compound, space group, functional, VB1–VB2 splitting [eV]
C₁₃H₆F₅N, #2, r²SCAN+rVV10, 0.00
Ba₂PbUS₆, #12, r²SCAN+rVV10, 0.52
TlHoGeCl₆, #149, r²SCAN+rVV10, 1.13
NaBaY(BO₃)₂, #148, r²SCAN, 0.02
KBiF₆, #206, r²SCAN, 0.00
In₂SiF₆, #186, r²SCAN, 0.00
Sr₃GeP₄, #62, r²SCAN+rVV10, 0.00
BaSrZr₂O₆, #65, r²SCAN, 0.00